Calculated properties

LuV$_{0.5}$As$_{0.5}$O$_{4}$ [I4$_{1}$/amd], randomly substituted solid solution by DFT (r2SCAN) => avg. NN spacing (V–O) 1.71 Å, avg. NN spacing (As–O) 1.69 Å
Y(SeO$_{3}$)F [P2$_{1}$/m], yttrium-site zirconium by r2SCAN with HSE06 band edges => (+/0) thermodynamic transition level above the valence band edge 3.56 eV, (+/0) thermodynamic transition level below the conduction band edge 1.94 eV, (0/−) thermodynamic transition level above the valence band edge 3.64 eV, (0/−) thermodynamic transition level below the conduction band edge 1.86 eV
InP, N migration by the interstitial mechanism, zinc-blende, charge +1, unpaired electrons: 2 by DFT (r2SCAN) (remark: If the spin changes on the way, to 0 unpaired electrons, the barrier in r2SCAN could be as low as 1.08 eV; If the spin changes on the way, to 0 unpaired electrons, the barrier in HSE06 could be as low as 1.18 eV) => E$_{m}$ (3D) 1.56 eV
baddeleyite (zirconium oxide), interstitial fluorine atom complexed with zirconium-site silicon by hybrid DFT (HSE06) (remark: Si_Zr–F_i can rearrange into a lower defect; F_i can rearrange into a lower defect) => complex binding energy for Si$_\text{Zr}^{0}$ + F$_\text{i}^{-}$ → (Si$_\text{Zr}$-F$_\text{i}$)$^{-}$ (positive = bound) 0.90 eV
CsBiGeS$_{4}$(001) [P2$_{1}$/c], top layer Cs, then S by r2SCAN+rVV10 => outward relaxation of surface Cs atoms relative to the slab center -0.18 Å
sodium bromide, bromine vacancy diffusion, rock-salt, q = +1 by hybrid DFT (HSE06) => migration barrier for a nearest-neighbor hop of 4.21 Å 0.72 eV
periclase (magnesia), interstitial hydrogen atom complexed with oxygen-site nitrogen by hybrid DFT (HSE06) (remark: N_O–H_i(+4) may not be converged) => metastable (4+/3+) thermodynamic transition level above the valence band edge 0.19 eV, metastable (4+/3+) thermodynamic transition level below the conduction band edge 6.35 eV
Sr$_{3}$Cu$_{2}$Fe$_{2}$O$_{5}$S$_{2}$(001) [I4/mmm], top layer half a layer of Cu, then S, from the bulk band edges by hybrid DFT (HSE06) => electron affinity χ 3.25 eV
MgZnTeSe [R3m], Mg vacancy by r2SCAN+rVV10 with HSE06 band edges (remark: further charges may be stable) => (−/2−) thermodynamic transition level above the valence band edge 0.92 eV, (−/2−) thermodynamic transition level below the conduction band edge 1.62 eV
TiP-type zirconium monophosphide(10$\bar{1}$0), top layer P (out of Zr$_{2}$P), then 2 Zr (out of Zr$_{2}$P) and 2 P by DFT (r2SCAN) => outward relaxation of surface P atoms relative to the slab center -0.20 Å
α-strontium orthophosphate(10$\bar{1}$1) [R$\bar{3}$m], top layer half a layer of Sr, then Sr and O, from the bulk band edges by DFT (r2SCAN) => valence band maximum below the vacuum level 4.76 eV
Sc$_{3}$O(11$\bar{2}$1) [P6$_{3}$/mcm], top layer half a layer of O, then Sc by DFT (r2SCAN) => outward relaxation of surface O atoms relative to the slab center -1.66 Å
ordered Hf$_{0.5}$Zr$_{0.5}$O$_{2}$ [Pc], hafnium-site tungsten complexed with hafnium-site scandium, long-range-ordered alloy by PBE0 (remark: some electrons of Sc_Hf–W_Hf(-4) may be the host's own) => metastable (3−/4−) thermodynamic transition level above the valence band edge 5.50 eV
Sr$_{4}$S$_{3}$ [R$\bar{3}$m] by r2SCAN+rVV10 => single-layer strain on separation from the parent crystal -0.7 %, stacking period per layer in the parent crystal 14.01 Å, d$_{min}$ (interlayer, atom to atom) 4.32 Å
YRh$_{4}$B$_{4}$(001) [P4$_{2}$/nmc], top layer Y, then Rh$_{2}$B$_{2}$ by DFT (r2SCAN) => WF 2.52 eV
Ti$_{2}$NbC$_{2}$(10$\bar{1}$) [C2/c], top layer Ti$_{2}$NbC$_{2}$, then Ti$_{2}$NbC$_{2}$ by DFT (r2SCAN) => mean of the two principal surface stresses (tension positive) 2.8 N/m
Ag$_{2}$Cu$_{2}$O$_{3}$(112) [I4$_{1}$/amd], top layer half a layer of AgCuO$_{2}$, then AgCuO by DFT (r2SCAN) => surface energy σ 0.95 J/m²
ZnTi$_{0.5}$Ge$_{0.5}$O$_{3}$ [R$\bar{3}$], randomly substituted solid solution by hybrid DFT (HSE06) => computed fundamental gap including spin–orbit effects 4.86 eV
C12H16AgBF4N4O2 [P-4], (001) surface, ending in 2 H over 2 H, 2 C, 2 H (out of H2N2), C2O, 2 H, 2 C, 2 N (out of H2N2), 2 F and AgB, from the bulk band edges by hybrid DFT (HSE06) => electron affinity χ -1.78 eV
Bi2Fe3AlO9 [Pbam], random alloy by r2SCAN+U => ΔH$_{mix}$ 8.6 meV per atom, Ω (regular solution model) 0.173 eV per shared site, net spin magnetic moment per atom 0.00 μB per atom, ρ$_{calc}$ 6.33 g/cm3, (V − V$_{Vegard}$)/V$_{Vegard}$ 0.0 %
ScHfSb(101) [P4/nmm], top layer Sb, then Hf by DFT (r2SCAN) => WF 4.23 eV
WS$_{1.485}$Te$_{0.515}$ [R3m], randomly substituted solid solution by hybrid DFT (HSE06) => computed energy band gap 1.60 eV
ordered Sn$_{0.5}$Ge$_{0.5}$S$_{2}$ [C2/m] by r2SCAN+rVV10 => layer exfoliation energy 16.8 meV/Å², layer exfoliation energy (ΔE$_{exf}$) 61 meV per atom, ionisation energy of the monolayer 6.83 eV
SrRh$_{2}$(100) [Fd$\bar{3}$m], top layer 2 Rh, then Sr by DFT (r2SCAN) => WF 3.79 eV
monoclinic hafnium dioxide [P2$_{1}$/c], hafnium-site tantalum complexed with hafnium-site tin by hybrid DFT (HSE06) (remark: some electrons of Sn_Hf–Ta_Hf(-2) may be the host's own) => (−/2−) thermodynamic transition level above the valence band edge 4.99 eV, (−/2−) thermodynamic transition level below the conduction band edge 0.70 eV
beryllium diphosphide(111) [P4$_{1}$2$_{1}$2], top layer BeP$_{2}$, then 3 P, from the bulk band edges by hybrid DFT (HSE06) => electron affinity χ 4.08 eV
K$_{6}$MgO$_{4}$(11$\bar{2}$0) [P6$_{3}$mc], top layer K, then KO, from the bulk band edges by hybrid DFT (HSE06) (remark: The ionisation energy lies outside the usual range, so it may be wrong) => valence band maximum below the vacuum level 2.23 eV
scheelite-type lutetium vanadate [I4$_{1}$/a], small electron polaron by DFT (r2SCAN) => trapping energy 0.50 eV, level position below the CBM 1.30 eV, distortion energy E$_{dist}$ 0.80 eV, hopping activation energy E$_{a}$ 0.23 eV
cuprite dicopper oxide, copper-site magnesium complexed with oxygen-site chlorine by hybrid DFT (HSE06) (remark: Cl_O–Mg_Cu(0) can rearrange into a lower defect; Cl_O–Mg_Cu can rearrange into a lower defect; the host may rearrange around Cl_O(-1)) => complex binding energy for Cl$_\text{O}^{-}$ + Mg$_\text{Cu}^{+}$ → (Cl$_\text{O}$-Mg$_\text{Cu}$)$^{0}$ (positive = bound) 0.91 eV
h-boron nitride [P6$_{3}$/mmc], nitrogen-site carbon complexed with boron-site aluminum by hybrid DFT (HSE06) (remark: some electrons of Al_B(-2) may be the host's own) => complex binding energy for Fermi level at the conduction band minimum (positive = bound) -1.09 eV
ordered Cd$_{0.25}$Zn$_{0.75}$Se(100) [P$\bar{4}$3m], top layer half a layer of Zn, then 2 Se by DFT (r2SCAN) => outward relaxation of surface Zn atoms relative to the slab center -1.22 Å
Y2ScN3 [P-3m1], (10-11) surface, ending in half a plane of Sc over N by DFT (r2SCAN) => surface energy σ 1.72 J/m²